DFT results

- C in place of Si close to the boundary between the SiO₂ film and the 4H-SiC(11-20) substrate, distance to interface 2 = 2.1 Å, in a-SiO₂, O coordination number 4: hybrid DFT (HSE06) (remark: one site in one model; involves a charge that breaks a bond of the interface's own) total spin magnetic moment (q = -1) 1 Bohr magnetons, shortest interatomic distance from the C atom to a bonded neighbour, O, charge state -1 1.193 Å, Q(C) from IAO analysis, charge state -1 0.76 e, Hirshfeld spin on the main spin-bearing atom, C, q = -1 0.53 Bohr magnetons